First-principles data

Task: estimate the r2SCAN+rVV10 result for a free-standing (100) film of 6 cation layers cut from polar orthorhombic (Pca21) Hf0.5Zr0.5O2 (polar axis c, Hf and Zr in alternate planes, 1×2 cell, bare, doped with 2 Ga for Hf and 1 O vacancy per 51 Å² cell, dopants in the second cation layer at the face with the lower vacuum level before doping) (remark: not checked against measurements; the doped film is only metastable).
Answer: Ga incorporation energy per Ga (β-Ga2O3 in, monoclinic HfO2 out) 0.542 eV per Ga and change in the vacuum-level step ΔE_vac due to doping (high-E_vac minus low-E_vac surface, labeled before doping) -0.05 eV